{"formula": "antipolar o-Hf0.5Zr0.5O2 (Pbca) with 12.5% La cation substitution compensated by 3.12% vacancies on the O sublattice", "case": "ε_xx = ε_yy = 0% referred to the polar phase's (001) plane, this phase's own lowest-energy orientation, one SQS realization, Hf14Zr14La4O62", "xc": "DFT (PBEsol)", "remark": "not checked against measurements", "energy difference from the polar Pca2_1 film, E − E_film(Pca2_1) [meV per formula unit]": 3.8}
{"formula": "antipolar o-HfO2 (Pbca) with 6.25% Ba cation substitution compensated by 3.12% vacancies on the O sublattice", "case": "ε_xx = ε_yy = +2% referred to the polar phase's (001) plane, this phase's own lowest-energy orientation, one SQS realization, Hf30Ba2O62", "xc": "DFT (PBEsol)", "remark": "not checked against measurements", "energy difference from the polar Pca2_1 film, E − E_film(Pca2_1) [meV per formula unit]": -38.1}
{"formula": "monoclinic P21/c ZrO2 with 6.25% cation-site In doping and 1.56% of O sites vacant for charge compensation", "case": "ε_xx = ε_yy = -2% referred to the polar phase's (001) plane, this phase's own lowest-energy orientation, one SQS realization, Zr30In2O63", "xc": "DFT (PBEsol)", "remark": "not checked against measurements", "energy difference from the polar Pca2_1 film, E − E_film(Pca2_1) [meV per formula unit]": -39.2}